the transition state for diffusion of O into the Al/Ir-terminated IrAl(110) surface (2.0 O atoms/nm², between its most stable site on the surface and that up to 2.15 Å deep) was studied in rev-vdW-DF2, where its maximal displacement magnitude among host atoms equals 0.43 Å and its host deformation energy equals 1.42 eV.
Within DFT-PBEsol, a Ni dopant on an Al site (Ni<sub>Al</sub>) in TiAl<sub>3</sub> in I4/mmm (Wyckoff position 2b (Al), D0_22 phase) (remark: not checked against measurements; it's magnetic in only some functionals) is found to have an E<sub>f</sub> − E<sub>f</sub>,min for Ni sites, Al-rich limit bounded by zero native defect formation energy of 2.07 eV, an E<sub>f</sub> − E<sub>f</sub>,min for Ni sites, Ti-rich limit bounded by zero native defect formation energy of 0.66 eV and a formation energy above that of the most favorable Ni site, for chemical potentials at the middle of their allowed range of 0.83 eV.
HfCl4 adsorbed on a full inhibitor layer of butylamine (bound by BuNH2 → C4H10N* + ½ H2; 6.1 per nm²) on bare Cu(111) surface (1.48 nm² slab cell, gas phase at 10 Pa) was studied in transition-state theory on r2SCAN+rVV10 (remark: not checked against measurements; with estimated vibrations), where its log10 of the equilibrium fractional coverage by the intact molecule at 250 °C, ignoring reactions equals -10.6.
Within B3LYP-D4/C-PCM with no outer waters, aqueous [Cd(OH)3(H2O)]⁻ (distorted tetrahedral, singlet) is found to have a bond distance between cadmium and the hydroxyl oxygen of 2.161 Å and a Cd–O<sub>w</sub> bond distance of 2.485 Å.